1. the reaction MoO(Cp)* → Mo(Cp)* + O* on Mo(110): harmonic transition-state theory on optB88-vdW//rev-vdW-DF2 (remark: the same calculation in rev-vdW-DF2 missed its lab check on barriers; the barrier may be too low, as DFT didn't follow the whole path) lg(k_fwd/s⁻¹) at 200 °C 6.4, lg(k_fwd/s⁻¹) at 300 °C 7.4, lg(k_fwd/s⁻¹) at 400 °C 8.2, log10 of the reverse reaction rate per site in s⁻¹ at unit coverages and 300 °C 6.7
2. decomposition of adsorbed Si(CH3)3(OH) to adsorbed Si(CH3)3 and adsorbed OH on the Ru(0001) surface: harmonic transition-state theory on rev-vdW-DF2 (remark: this method missed its lab check on barriers) lg(k_fwd/s⁻¹) at 200 °C 0.7, lg(k_fwd/s⁻¹) at 300 °C 2.6, lg(k_fwd/s⁻¹) at 400 °C 4.0, log10 of the reverse reaction rate per site in s⁻¹ at unit coverages and 300 °C 3.7, log10 of the probability of reaction per surface impingement from the gas at 300 °C -6.4